{"formula": "cubic CdGaCuPt", "sg": "F-43m, no. 216", "xc": "r2SCAN", "V/N [Å^3/atom]": 15.4}
{"formula": "rhombohedral CoBa2B2O6", "sg": "R-3m, no. 166", "xc": "r2SCAN", "V/N [Å^3/atom]": 12.4}
{"formula": "monoclinic KCsI2O6", "sg": "Pm, no. 6", "case": "-0.75% biaxial strain in the (001) plane", "xc": "PBEsol", "V/N [Å^3/atom]": 18.1}
{"formula": "Y3Rh2NiIn3", "sg": "P-62m", "xc": "r2SCAN", "V/N [Å^3/atom]": 20.7}